Formula  Space group  Case  Method  Remark  Result
CH₃CCH/δ-Ni₂Si(100) (Ni-terminated, axes b < a < c)  -  -  rev-vdW-DF2  this method missed its lab check  ΔE_ads (negative for stable adsorption) -1.98 eV; formation energy relative to CH₄(g) and H₂(g) 2.85 eV
amorphous Al₂O₃ with 7.2 OH/nm²  -  reaction O-H* + MoO2Br2 → O-MoO2Br* + HBr at a full inhibitor layer of (dimethylamino)trimethylsilane (bound by SiMe3(NMe2) + H* → SiC3H9* + C2H7N; 2.7 per nm²), less one molecule per cell,, 1.11 nm² cell, gas at 10 Pa  transition-state theory on ωB97M-V//r2SCAN+rVV10  not checked against measurements; one patch of a glass that a learned potential made; the slab has a lower form; with estimated vibrations  Arrhenius activation energy of the reaction from the adsorbed state at 400 °C 0.76 eV; common logarithm of the forward reaction rate coefficient (per second, from the adsorbed state) at 400 °C 7.5; log10(k_rev/s⁻¹) at 400 °C 11.4; Arrhenius desorption energy E_des of the gaseous product, T = 400 °C 0.35 eV; log10 of the rate coefficient for desorption of the gaseous product in s⁻¹ at 400 °C 12.2; log10 γ (γ = reaction probability per collision) at 400 °C -0.1
HfZrO4  P-1  Cu on Zr's site, an ordered alloy  r²SCAN  the spin is unsure  Cu site-projected magnetic moment inside the PAW augmentation sphere, defect charge -2 0.65 μB
bare anatase TiO2(101)  -  ordered monolayer of the thiol C12H10S (R-SH → RS* + H*, R = biphenyl-4-yl, H* on a surface anion)  BEEF-vdW on rev-vdW-DF2 geometries  this kind of calculation missed its lab check; at one density or more, protons moved, so the layer isn't quite the equation's product  packing density with the lowest energy per molecule among 2.58, 3.45 and 5.17 3.45 molecules/nm²
pair of neutral Cr and Nb atoms in vacuum  -  lowest electronic state found  scalar-relativistic r2SCAN  -  E_HOMO at R = 1.2 Å -3.06 eV; E_HOMO at R = 1.3 Å -3.18 eV; E_HOMO at R = 1.4 Å -3.36 eV; E_HOMO at R = 1.5 Å -3.57 eV; E_HOMO at R = 1.6 Å -3.48 eV; E_HOMO at R = 1.8 Å -4.19 eV
gas-phase dissociation SrMe → Sr + CH3  -  -  r2SCAN-D4//ωB97X-D3(BJ)  not checked against measurements  dissociation energy at 0 K 1.60 eV
pair of neutral Si and Cs atoms in vacuum  -  lowest electronic state found, relative to the separate atoms  scalar-relativistic CCSD(T)  not checked against measurements  E_int at R = 0.7 Å 520.5 eV; E_int at R = 0.8 Å 328.9 eV; E_int at R = 0.9 Å 219.1 eV; E_int at R = 1 Å 152.4 eV; E_int at R = 1.1 Å 108.3 eV; E_int at R = 1.2 Å 76.84 eV
reaction Mo((CH3)3CN)2Cl2(g) + CH3CH2OH(g) → Mo(s) + 2 CH3C(CH3)NH(g) + CH3CHO(g) + C2H4(g) + 2 HCl(g)  -  -  RPBE//rev-vdW-DF2  this method missed its lab check, putting depositions too far uphill  reaction energy without zero-point or thermal corrections 3.32 eV; reaction free energy ΔG(T = 200 °C, pi = 1 bar for each gas) -0.14 eV; reaction free energy ΔG(T = 300 °C, pi = 1 bar for each gas) -0.77 eV; reaction free energy ΔG(T = 400 °C, pi = 1 bar for each gas) -1.39 eV
2H-MoSe2 (P63/mmc) with N on 1.56% of the Se sites (5.0×10²⁰ cm⁻³)  -  bulk layered crystal, periodic array of neutral dopants, at the undoped r2SCAN+rVV10 lattice, no spin-orbit coupling  LAK on r2SCAN+rVV10 geometries  not checked against measurements; its carriers are neither clearly free nor bound  total magnetic moment per dopant 0.90 μB; magnetisation projected onto the N atom 0.15 μB; magnetic moment on the ligands of N 0.03 μB
a free-standing (011) film of 8 cation layers cut from monoclinic (P21/c) HfO2  -  with 1 × (3 O replaced by 2 N) on each face per 37 Å² cell  r2SCAN on r2SCAN+rVV10 geometries  not checked against measurements  surface energy (mean of both faces, relative to the crystal and free NH3 and H2O at 0 K) 3.94 J/m²; formation energy relative to bulk monoclinic P21/c and gas-phase NH₃ and H₂O at 0 K 1146.0 meV per cation; formation energy from the clean slab per 2 N substituted for 3 O (NH₃ consumed, H₂O released, negative if exothermic) 5.092 eV; absolute difference in E_vac between the top and bottom surfaces 0.00 eV
indium gallium zinc oxide (InGaZnO₄)  P2/m, monoclinic  defect pair of Ga-site Sn and O-site N (Sn_Ga–N_O), Ga and Zn ordered in rows, charge +1, spin 1/2, on the O site with 2 Ga and 2 Zn at a mean 2.03 Å, about C1 symmetry, nucleus: Ga with 4 O at 1.86 to 2.23 Å and 1 N at 1.92 Å, 1.92 Å from the atom with the most spin  PBEsol on HSE06 geometries  the isotropic part lacks core polarization  Fermi contact term for ⁶⁹Ga -88.5 MHz; Ga-69 dipolar hyperfine constant A_dip (A∥ = A_iso + 2A_dip) -0.66 MHz
diamond cubic Si  Fd3̄m, cubic  defect pair of a substitutional Ga atom and a substitutional Al atom (Ga_Si–Al_Si), in its lowest form at each charge  DD-r2SCAN  -  algebraically smallest eigenvalue of Pij, the elastic dipole tensor, in the 0 charge state (positive if the crystal expands) -2.3 eV; intermediate eigenvalue of the elastic dipole tensor in charge state 0 (positive for lattice expansion) 10.3 eV; largest principal value of the elastic dipole tensor in charge state 0 (positive for lattice expansion) 10.3 eV
bare W(110)  -  reaction C4H9* + H2 → C4H10 + H* at a full inhibitor layer of butanethiol (bound by BuSH → C4H9* + S* + ½ H2; 2.7 per nm²), 1.48 nm² cell  r2SCAN+rVV10  this method missed its lab check on layers' densities and losses; a higher saddle may lie on the way  activation barrier from the adsorbed state 0.09 eV; ETS relative to the separated reactants 0.02 eV; largest on-path barrier, referenced to a local minimum along the path 1.11 eV
gas-phase reaction WF5 → WF4 + F  -  -  a collision-limit estimate on ωB97M-V//PBE0-D3(BJ)  not checked against measurements  common logarithm of an upper bound on the high-pressure-limit rate constant in s⁻¹ at 200 °C -32.9; common logarithm of an upper bound on the high-pressure-limit rate constant in s⁻¹ at 300 °C -24.3; common logarithm of an upper bound on the high-pressure-limit rate constant in s⁻¹ at 400 °C -18.3
CaF2  Fm-3m  P on F's site  r²SCAN  -  Bader charge of the P atom in charge state -2 -1.94 e
zirconium oxide (ZrO₂)  Pca2₁, orthorhombic  Zr-site Cd (Cd_Zr)  HSE06  this charge state isn't settled  distance between Cd and its nearest neighbor O in the +2 charge state 2.16 Å; magnitude of the Cd displacement from its lattice site for defect charge +2 0.12 Å